Simulation summary

KMg4Sb3 in R-3m, +2% biaxial strain in the (0001) plane; HSE06 hybrid DFT (remark: without LO-TO splitting); highest phonon wavenumber at q = 0 (without LO–TO splitting) 307 cm⁻¹